Formula	Case	Functional	Remark	Result
C-type O3Y2	substitutional copper impurity at the yttrium site (CuY), charge 0, spin 1, on the Y site with 6 O at a mean 2.28 Å, about S6 symmetry, nucleus: Y with 6 O at 2.24 to 2.33 Å, 3.97 Å from the atom with the most spin, mean of 6 alike	HSE	-	Voronoi spin population of the atom 0.003 electrons; p contribution to the site's PAW-sphere spin magnetisation 0.003 electrons; d contribution to the site's PAW-sphere spin magnetisation 0.001 electrons; f-electron spin density integrated over the atomic PAW sphere 0.001 electrons
free-standing wurtzite (P6_3mc) ZnO(0001) slab with 6 cation layers	adsorption of OH⁻ at the positive polar face and H⁺ at the opposite face, each at an areal density of 3 per 36 Å², 2×2 cell	r²SCAN+rVV10	not checked against measurements; unsure, as the film's gap is nearly or fully closed in r2SCAN+rVV10; rough	energy of an S = 1 state with respect to the S = 0 state 0.7 eV
p(2×2) asymmetric-dimer reconstruction of clean Ge(100)	C atom (in C2H5; bonded to 3 H and C) of reacted GaEt3 (split into C4H10Ga (on Ge) and C2H5 (on Ge)), coverage 0.78 × 10¹⁴ cm⁻²	PBEsol ΔSCF on r²SCAN+rVV10 geometries	its lab check passed, but had no case like this; other products may be lower	C 1s BE (vs. E_vac of the adsorbate-free surface, one-point calibration to experiment) 289.30 eV
the reaction N2H4* → NH2NH* + H* on Ru(0001) precovered with 1.3 cod per nm²	1.59 nm² cell, cod: 1,5-cyclooctadiene	RPBE//rev-vdW-DF2	the clean surface's cell may differ in width	TS energy shift, covered minus clean surface, gas-referenced 0.34 eV
a-SiC:H with 42 at.% H (modeled as Si₄₀C₄₄H₆₀)	reaction Si-Si + H2S → Si-SH + H-Si of one molecule with one Si-Si bond, for one 2.47 Å bond taken as typical, between an attacked Si with 3 C and 1 Si nearest neighbours and a leaving Si with 3 C and 1 Si at 101°, 110° and 119° to the bond	r²SCAN+rVV10	not checked against measurements; the glass is a bond-switching model	insertion energy of the intact molecule from the gas phase to a site beside the bond in the empty glass 2.08 eV
elementary step Ti(CH3)Cl3* + AlI2* → Ti(CH3)Cl2* + AlClI2* on Al-terminated Al3Ti(110)	-	r²SCAN+rVV10//rev-vdW-DF2	the same calculation in rev-vdW-DF2 missed its lab check; may include the slab's own magnetism	E_act vs. separately adsorbed reactants 0.41 eV
zinc-blende-structure ZnS(110), clean	etch step SOCl2(g) → Cl (on 1 Zn) + SOCl (on 1 S) (SOCl2 breaking its S-Cl bond), in-plane supercell area: 1.22 nm2	r²SCAN+rVV10	not checked against measurements	adsorption energy E_ads prior to reaction, with negative values for exothermic adsorption -0.74 eV; reaction energy referenced to the separated reactants -0.51 eV
Si2H6* → SiH3SiH2* + H* step on the (111) facet of Rh precovered with 1.3 hfac per nm²	1.57 nm² cell, hfac: hexafluoroacetylacetonate	harmonic transition-state theory on rev-vdW-DF2	this method missed its lab check on clean surfaces' barriers; no saddle was found on the path; further bonds break past the saddle	base-10 logarithm of the per-site reverse rate constant in s⁻¹ at 300 °C and unit coverages -13.1; log10(reaction probability per collision from the gas) at 300 °C, site blocking by the layer ignored -0.7
H/Si0.5Ge0.5(100)-(2×1) with two H per dimer, one on each atom	surface Ge atom (bonded to H, Si and Ge, and to S of the adsorbate; 0.1 Å below the adsorbate-free surface's top heavy atom) beside reacted SF4 (split into F3S (on Ge) and F (on Si)), coverage 0.82 × 10¹⁴ cm⁻²	r²SCAN ΔSCF on r²SCAN+rVV10 geometries	its lab check passed, but had no case like this; one random arrangement of the alloy; a 3p hole stands in for the 3d one; other products may be lower	Ge 3d5/2 BE (vs. E_vac of the adsorbate-free surface, one-point calibration to experiment) 34.27 eV; Ge 3d5/2 binding energy shift relative to the substrate peak 0.63 eV; initial-state term of ΔEB(Ge 3d5/2) relative to the substrate line 0.37 eV; Ge 3d5/2 core-level shift from the substrate line (final-state part only) 0.26 eV
Co(CH2CHCH2)(CO)3(a) → Co(CH2CHCH2)(CO)2(a) + CO(a) on Si-terminated CoSi2(111) with 5.4 adsorbed CH3 per nm²	periodic surface cell of 1.49 square nanometres	harmonic transition-state theory on rev-vdW-DF2	this method missed its lab check on clean surfaces' barriers; the surface itself rearranges; any barrier to entering the layer is left out; only an estimate, as no saddle converged; may be too fast, as any rise to the separated fragments isn't counted	log10(reaction probability per collision from the gas) at 300 °C, site blocking by the layer ignored -1.6
a-SiO2 (4.1 Si-CH3/nm²)	surface C atom (bonded to 2 H, and to N of the adsorbate; 0.9 Å above the adsorbate-free surface's top heavy atom) beside reacted atomic N (turned into CH3N (with CH3 from the slab, on Si)), coverage 0.69 × 10¹⁴ cm⁻²	r²SCAN on r²SCAN+rVV10 geometries	one small patch, and a learned potential made the glass; other products may be lower	ground-state Bader charge of C 0.34 e; Bader atomic charge q(C) in the core-hole final state, hole charge counted -0.57 e; ground-state spin moment localized on C 0.41 Bohr magnetons; C atomic spin moment (core-hole state) 0.34 Bohr magnetons
aqueous conversion of [Mg(C2H5O7P2)(H2O)4]⁻ (octahedral, singlet, ligand bound by 2 phosphoryl O, protonated at alcohol O and phosphoryl O) to [Mg(C2H5O7P2)(H2O)4]⁻ (octahedral, singlet, ligand bound by 1 alcohol OH and 1 phosphoryl O, protonated at coordinated alcohol O and phosphoryl O)	ligand, in any protonation state: 1-hydroxyethane-1,1-diphosphonate	ωB97M-V/SMD//B3LYP-D4 with no outer waters	not checked against measurements	change in standard Gibbs free energy at 25 °C 10.6 kJ/mol
N2O on aminated m-HfO2(001) with 3.8 nm⁻² of bridging NH2 and 3.8 nm⁻² of bridging OH	non-dissociative adsorption, θ = 0.95 nm⁻²	r²SCAN+rVV10	the surface is metastable, as it has a lower form	Bader net charge on the adsorbed molecule or its fragments -0.02 e; vacuum level shift upon adsorption -0.12 eV
bare TiN(100)	Ti atom (bonded to 4 F, and to N of the surface) of intact adsorbed TiF4, coverage 0.86 per nm²	PBEsol ΔSCF on r²SCAN+rVV10 geometries	not checked against measurements; less sure for a transition metal in a compound	XPS chemical shift of Ti 2p3/2 vs. Ti bonded to 4 F in TiF4(g) (adsorbate-free surface work function added) -8.62 eV
protolysis of Rh(EtCp)(CO)2 with PH3 in the gas phase, yielding Rh(PH2)(CO)2 + EtCpH	EtCpH: 1-ethylcyclopentadiene	PBE0-D3(BJ)//ωB97X-D3(BJ)	the same calculation in ωB97M-V missed its lab check on activation energies; the saddle lies below the separated products	298 K activation enthalpy for the singlet channel measured from the separated-reactant asymptote 64.6 kJ/mol
β-N4Si3	hafnium–germanium defect pair (HfSi–GeSi), ground-state structure at each charge state q	HSE	not checked against measurements	ΔV_rel (q = -2, EF = EV) 16.4 Å^3; trace of the relaxation volume tensor for q = -2, EF at the CBM 12.0 Å^3; ∂E^f/∂ε_biax, (001) plane, tensile ε > 0, q = -2, EF = VBM -608 meV/%; lowest slope of formation energy vs. tensile strain among defect orientations, uniaxial stress along [100], charge -2, Fermi level at the valence band maximum -268 meV/%; strain coefficient of the formation energy (tension positive) for uniaxial loading along [100] with free lateral relaxation, most positive over orientations, charge -2, Fermi level at EV -85 meV/%
zinc-blende AsGa	sulfur–carbon defect pair (SAs–CAs), net charge 0 e	r²SCAN	such values missed their lab check; one k-point can split like atoms by about 0.3 eV	average change in arsenic 3d binding energy from its perfect-crystal value for 2 atoms 3.4 Å from the defect center (initial-state approximation) 0.00 eV; average change in arsenic 3d binding energy from its perfect-crystal value for 2 atoms 4.4 Å from the defect center (initial-state approximation) -0.09 eV; average change in arsenic 3d binding energy from its perfect-crystal value for 2 atoms 5.2 Å from the defect center (initial-state approximation) -0.11 eV; initial-state chemical shift of the arsenic 3d binding energy for one atom 5.9 Å from the centre of the defect, referenced to the perfect lattice -0.11 eV
shorted FeCAP made of (001)-oriented Pca21 HfO2 and Mo(110) electrodes	t = 10 cation planes, bcc Mo electrode adopting the film lattice, abrupt interfaces, monodomain, P counted from cubic fluorite, cation planes counted from the interface P points away from	r²SCAN+rVV10	not checked against measurements	DOS(EF) of cation plane 7 4.6e-05 per eV per cation; DOS(EF) of cation plane 8 0.00068 per eV per cation; DOS(EF) of cation plane 9 0.0079 per eV per cation; DOS(EF) of cation plane 10 0.19 per eV per cation
clean GaP(001)-2×4 with mixed dimers	reaction H2S(g) → SH* + H* (dissociative adsorption; SH goes to the Ga atom and H to the P atom) at the two atoms of one dimer (bare Ga and bare P), 2.36 nm² cell	r²SCAN+rVV10	not checked against measurements	binding energy of the reactant to the surface (negative if bound) -0.58 eV; reaction energy ΔEr with respect to the isolated reactants -1.30 eV
amorphous In-Zn oxide (In:Zn = 1:2)	Zn atom (bonded to 4 O; 3.47 Å from the defect) at an O vacancy with one H 2.4 Å away (charge -1; as H on metal; the missing O was bonded to 2 In and 2 Zn; the metals nearest to the vacant site are In at 1.8 Å, Zn at 2.2 Å, In at 2.4 Å, Zn at 2.4 Å and Zn at 3.5 Å)	r²SCAN	not checked against measurements; a learned potential made the glass; it may ionize in a larger cell; metals trap two of the electrons, and in HSE06 such forms are almost never as stable as charge +1; without the cell's charged background, about 0.2 eV higher per unit of positive charge; with the core hole its sign may differ	Zn 1s binding energy shift without final-state effects, relative to the Zn average in the defect-free film 0.18 eV; initial-state Zn 1s core-level binding energy shift relative to the same atom in the defect-free structure 0.10 eV
borosilicate glass with four B to 15 Si (modelled as Si30B8O72)	one He atom	PBE0-D3(BJ) on r²SCAN+rVV10 geometries	not checked against measurements; the glass is a bond-switching model	E_sol (most stable site, vs. free gas, < 0 if bound, median of 5 cells) -0.05 eV
a-InGaZnO (In:Ga:Zn = 1:3:2)	In atom (bonded to 5 O at 2.05 to 2.24 Å), defect-free, melt-quenched sample 8	LAK on r²SCAN geometries	such values missed their lab check, which had only other elements; a learned potential made the glass; the sign means little, as η is near 1	C_Q (e²qQ/h) of ¹¹⁵In 223 MHz
P_S in free-standing monolayer 2H-WS2 under 4% biaxial tensile strain	-	rev-vdW-DF2	not checked against measurements	formation energy when neutral (from black P and α-S) 1.68 eV
thermal ALD of Ni on Ni(111) using Ni(dmap)2 followed by HCOOH	doses: 10 Pa for 2 s then 100 Pa for 10 s, with 5 s purges, dmap: 1-dimethylamino-2-propoxide	a mean-field microkinetic model on RPBE//rev-vdW-DF2 (worse than guessing on published processes)	this model missed its lab check; the model has no sink for the precursor's carbon, so any that stays limits growth; no growth of Ni; that may be false, as this functional puts deposition too far uphill	net Ni GPC at 100 °C 0.00 atoms/nm²; net Ni GPC at 200 °C 0.00 atoms/nm²; net Ni GPC at 300 °C 0.00 atoms/nm²; net Ni GPC at 400 °C 0.00 atoms/nm²